Simulation summary

Al4 Ce3 Si6 (space group P3̄m1, #164)
functional: DFT-r2SCAN
magnetic moment per atom: 0.2 μB per atom

Ni1 Pd2 Sn1 (space group P4/mmm, #123)
functional: DFT-r2SCAN
E_f: -0.3 eV atom⁻¹

Ag1 Ca1 Ga2 Mg1 (space group I4̄m2, #119)
functional: DFT-r2SCAN
remark: elastically unstable
density: 4.93 g/cm^3

Ag1 Ca1 Se2 Te1 Y1 (space group Cmcm, #63)
functional: r2SCAN + SOC
spin splitting ΔE_VB: 0.00 meV
valence-band spin-splitting coefficient α: 0.00 eV Å
conduction-band spin splitting: 0.00 meV
conduction-band spin-splitting coefficient α: 0.00 eV Å

Hf3Zr3ZnBi2 (space group P-62m)
functional: DFT-r2SCAN
ε_1 at 633 nm: 4.4
imaginary part of the dielectric function at 633 nm: 20

CsK2CoO2 (space group I4/mmm)
functional: DFT-r2SCAN
principal component of the electric field gradient at the cesium site: -6.17 ×10²¹ V/m²
(V_xx − V_yy)/V_zz at the Cs site: 0.00
Cs quadrupolar coupling magnitude: 0.512 MHz
highest NQR transition frequency for Cs: 0.110 MHz
principal component of the electric field gradient at the potassium site: 4.21 ×10²¹ V/m²
(V_xx − V_yy)/V_zz at the K site: 0.00

C₁₃H₉ClN₂O₄ (space group P1̄, #2)
functional: r2SCAN+rVV10
E_f: -0.3 eV atom⁻¹

Co1 S3 Ti1 Tl1 (space group P2₁/m, #11)
functional: DFT-r2SCAN
electron effective mass m*: 1.90 m_0